We ran TASK on cubic K2PtBr6 (Fm-3m, No. 225) ([110]–[001] shear strain: +1.2%) and found that its directionally averaged hole effective mass (harmonic mean) is 1.219 m₀.
We ran GFN1-xTB (tight binding) on fluorite-type CoSi2 (Fm-3m) (+1.6% biaxial strain in the (001) plane, other dimensions held) and found that its minimum optical phonon frequency ω_min at the Γ point (imaginary modes negative) is 268.7 cm⁻¹.
We ran PET-OMAD-S (machine-learned potential) on Ga2AlPAs2 (Cm) (+2% biaxial strain in the (001) plane, other dimensions held) and found that its strain energy is 8.444 meV per atom and its average of the two in-plane principal stresses (tension taken as positive) is 2.985 GPa.
When In3GaSe4 (P3m1, No. 156) (+2% (10-10) biaxial strain) is calculated with PBE+D3(BJ), the calculated smallest direct gap is 0.306 eV.
When MgZnS2 (Cm, No. 8) (+2.4% (001) biaxial strain, out-of-plane dimension fixed) is calculated with DFT-PBEsol, the calculated bandgap energy is 2.4 eV.
We ran DFT-PBE on L10 PtFe and found that its unit cell dimension a is 3.216 Å, its c lattice constant is 2.742 Å, its density is 14.69 g/cm³ and its average nearest-neighbour interatomic distance is 2.655 Å. When it is measured, a = 2.719, c = 3.722 Å (ordered FePt, small tetragonal cell). When PtFe (tetraferroplatinum, tetragonal, P4/mmm) is measured, the density is 15.16 g/cm³.
When a sheet of WS2 (+1% in-plane uniaxial strain perpendicular to the shortest lattice vector) is calculated with Stillinger-Weber (force field) (remark: without LO-TO splitting), the highest optical phonon frequency at Γ is 486 cm⁻¹.
When Mg3ZnO4 (R-3m) (-2.25% biaxial strain in the (10-10) plane) is calculated with DFT-PBEsol (remark: doubtful), the average of the two in-plane principal stresses (tension taken as positive) is -8.724 GPa.
When Cd3MgS2Se2 (Cmm2, No. 35) is calculated with HSE06@PBE, the calculated smallest direct gap is 2.132 eV.
We ran DFT-PBEsol on Hf2VCN2 (P3m1, No. 156) (same cell size and shape as Ti2VCN2) and found that its average DOS within approximately ±0.2 eV of the Fermi level is 0.340 states/eV per atom.
When perovskite SrCoO3 is calculated with DFT-PBEsol, the density is 6.007 g/cm³, the average nearest-neighbour interatomic distance is 2.044 Å, the unit cell dimension a is 3.775 Å and the mean bond length between the Sr site and its 12 nearest neighbours is 2.669 Å. In the lab, it shows a density of 5.605 g/cm³ (perovskite, from unit-cell volume) and a = 3.829 Å (cubic perovskite, single crystal, high-pressure synthesis).
When TiVO4 (Cmmm, No. 65) is calculated with DFT-PBEsol, the unit cell dimension a is 6.441 Å, the b-axis lattice constant is 6.502 Å, the c lattice constant is 2.877 Å, the density is 4.488 g/cm³, the average nearest-neighbour interatomic distance is 1.920 Å and the d_min(V–first shell) is 1.911 Å.
We ran DFT-r2SCAN on Ge5SnN8 (Pm, No. 6) (remark: doubtful) and found that its directionally averaged hole effective mass (harmonic mean) is 5.721 m₀.
When PbCdSeTe (R3m) is calculated with AM05 (remark: doubtful: the gap is so narrow that the bands may be crossed or inverted), the calculated bandgap energy is 0.0 eV.
We ran BLYP on Ta3TiC4 (Cmmm) and found that its average volume per atom is 11 Å^3/atom.
When Nd2NiO4 (I4/mmm, No. 139) (-2% (110) biaxial strain) is calculated with DFT-PBEsol, the magnetic moment is 0.8 μB per atom.